Simulation summary

According to harmonic transition-state theory on RPBE//rev-vdW-DF2, SiClF₂(a) → SiF₂(a) + Cl(a) on the (110) face of CsCl-prototype RuSi terminated by both Ru and Si has a log10 of the forward rate constant in s⁻¹ (200 °C) of 4.0, a log10 of the forward rate constant in s⁻¹ (300 °C) of 5.5, a log10 of the forward rate constant in s⁻¹ (400 °C) of 6.6 and a log10 of the backward rate constant in s⁻¹ (300 °C, per site at unit coverages) of 9.6.

According to LDA, Pca2₁ Hf₀.₅Zr₀.₅O₂ with 12.5% Nd on cation sites, compensated by vacancies on 3.12% of O sites (mechanically free, single Hf₁₄Zr₁₄Nd₄O₆₂ SQS, monodomain, long axis as 1, polarization as 3, sign of P taken from the fluorite reference) (remark: not checked against measurements) has a piezoelectric constant d33 of -2.8 pm/V, a piezoelectric constant d31 of 2.0 pm/V, a piezoelectric constant d32 of -2.9 pm/V, a piezoelectric constant d15 of 3.8 pm/V, a piezoelectric constant d24 of 12.5 pm/V and a piezoelectric constant d33,f of a clamped film (along c) of -3.17 pm/V.

According to ωB97X-D3(BJ), the pre-reaction complex for the gas-phase abstraction reaction GaF₃ + CH₃ → GaF₂ + CH₃F (S = 1/2) has a Ga-F distance (bond that the reaction breaks) of 1.75 Å, a Ga-F Mayer bond order (bond that the reaction breaks) of 1.00, a C-F distance (bond that the reaction forms) of 3.07 Å and a C-F Mayer bond order (bond that the reaction forms) of 0.00.

At the transition-state theory with Eckart tunneling on r²SCAN-D4//ωB97X-D3(BJ) level, the gas-phase ligand exchange Ir(acac)(CO)2 + SiH(CH3)3 → IrH(CO)2 + Si(CH3)3(OC(CH3)(CHC(CH3)(O))) (acac: acetylacetonate) (remark: not checked against measurements) shows a log10 of the rate constant in cm³ molecule⁻¹ s⁻¹ (100 °C, high-pressure limit) of -29.7, a log10 of the rate constant in cm³ molecule⁻¹ s⁻¹ (200 °C, high-pressure limit) of -26.7, a log10 of the rate constant in cm³ molecule⁻¹ s⁻¹ (300 °C, high-pressure limit) of -24.7 and a log10 of the rate constant in cm³ molecule⁻¹ s⁻¹ (400 °C, high-pressure limit) of -23.3.

According to r²SCAN ΔSCF, a Ga atom (with a share of the trapped electrons; neighbours O at 1.83, 1.84 and 1.91 Å; nearest metal Ga at 2.45 Å; 1.44 Å from the defect) at an O vacancy (charge 0; the missing O was bonded to 1 In and 2 Ga; nearest metals Ga at 1.4 Å, Ga at 1.5 Å, In at 2.3 Å, In at 3.3 Å and In at 3.7 Å) in amorphous InGaZnO₄ quenched at 270 K/ps (remark: not checked against measurements; a learned potential made the glass; includes a lasting rearrangement of the glass) has a core-level Ga 2p binding-energy shift (relative to its element's mean in the defect-free film) of -0.33 eV.

According to PBEsol, wurtzite AlN co-doped with Mg (8.33% of cation sites) and Zr (8.33% of cation sites) ((0001) film, biaxial strain ε = -2%, one Al₄₀Mg₄Zr₄N₄₈ quasirandom cell, no domain walls) (remark: not checked against measurements) has an elastic constant C11 of 355 GPa, an elastic constant C12 of 160 GPa, an elastic constant C13 of 119 GPa, an elastic constant C33 of 330 GPa and an elastic constant C44 of 87 GPa.

At the r²SCAN+rVV10 level, Ti-doped monoclinic HfO₂ (P21/c) with 12.5% of cation sites substituted (cell and ions relaxed to zero stress, single Hf₂₈Ti₄O₆₄ SQS cell) shows a monoclinic angle of 99.3 degrees and a volume per cation site of 33.62 Å³.

According to HSE06 ΔSCF on r²SCAN geometries, a C vacancy defect paired with C-site O in 4H-carborundum (P6₃mc) (4H polytype, charge +2, on the C site with 4 Si at 1.89 Å and the C site with 4 Si at 1.88 to 1.90 Å, atom: O with 3 Si at 1.83 to 1.86 Å, part of the defect) (remark: such values missed their lab check) has a core-level O 1s binding-energy shift (relative to O on C's site at charge +2) of -0.43 eV.

At the harmonic transition-state theory on r²SCAN+rVV10//rev-vdW-DF2 level, the migration of the cyclo[CCHCHCHCH] ligand from Ir(cyclo[CCHCHCHCH])(cod)* onto the Ir(111) surface, leaving Ir(cod)* (cod: 1,5-cyclooctadiene) (remark: the same calculation in rev-vdW-DF2 missed its lab check on barriers; the saddle has no imaginary mode on a rigid slab) shows a log10 of the forward rate constant in s⁻¹ (200 °C) of 6.4, a log10 of the forward rate constant in s⁻¹ (300 °C) of 7.7, a log10 of the forward rate constant in s⁻¹ (400 °C) of 8.5 and a log10 of the backward rate constant in s⁻¹ (300 °C, per site at unit coverages) of 11.2.

According to PBEsol, Nb cluster with 3 atoms on H-covered Si(111), at one H per top Si atom (best structure found, including reacted configurations) (remark: the same calculation in r2SCAN+rVV10 missed its lab check; it reacts with the surface, and a lower structure may well be missing; the program warned about an electronic state) has a binding energy per atom against free atoms (positive if bound) of 6.24 eV.

According to LDA on r²SCAN+rVV10 geometries, a Pca2_1 ZrO₂ (011) slab in vacuum (8 cation layers) (c as the polar axis, biaxial strain of +3%, OH⁻/H⁺ adsorbed on the positive/negative polar surfaces, 1 each per 40 Å²) (remark: not checked against measurements; includes the effect of the field from its faces' net charge; rough, as the bare film leaves this phase) has an energy change from the bare film (per pair of charges put on the faces, taking up H2O, negative if favorable) of -0.978 eV.

At the r²SCAN-D4//ωB97X-D3(BJ) level, the gas-phase dissociative electron attachment e⁻ + GeCl3(OtBu) → GeCl2(OtBu) + Cl⁻ (remark: not checked against measurements) shows a thermochemical threshold energy at 0 K of 0.18 eV.

According to optB88-vdW//rev-vdW-DF2, SiF(CH3)3 adsorbed on Mo(110) (remark: the same calculation in rev-vdW-DF2 missed its lab check) has an adsorption energy (negative if bound) of -0.65 eV and a formation energy (against CH4(g), SiH4(g), HF(g) and H2(g)) of -1.41 eV.

At the harmonic transition-state theory on RPBE//rev-vdW-DF2 level, the reaction SiH2N(CH3)2* → N(CH3)2* + SiH2* on Si-terminated IrSi(011) (axes b < a < c) shows a log10 of the forward rate constant in s⁻¹ (200 °C) of 8.1, a log10 of the forward rate constant in s⁻¹ (300 °C) of 9.1, a log10 of the forward rate constant in s⁻¹ (400 °C) of 9.8 and a log10 of the backward rate constant in s⁻¹ (300 °C, per site at unit coverages) of 8.8.

At the HSE06 on r²SCAN geometries level, a Ga atom (bonded to 4 O; 3.45 Å from the defect) at interstitial H (charge -1; as a hydroxyl; nearest metals Zn at 2.5 Å, Zn at 2.6 Å, Ga at 2.9 Å, In at 3.4 Å and Ga at 3.5 Å) in a-InGaZnO (In:Ga:Zn = 1:1:2) (remark: such values missed their lab check; a learned potential made the glass; metals trap two of the electrons, and in HSE06 such forms are almost never as stable as charge +1) shows a quadrupole coupling C_Q of ⁷¹Ga of 9.8 MHz.

According to ωB97M-V//r²SCAN+rVV10, NO₂/α-cristobalite SiO₂(101), single-silanol density 4.9 nm⁻² (coverage 0.61 × 10¹⁴ cm⁻², molecular state) (remark: the same calculation in r2SCAN+rVV10 missed its lab check) has an adsorption energy (negative if bound) of -0.26 eV.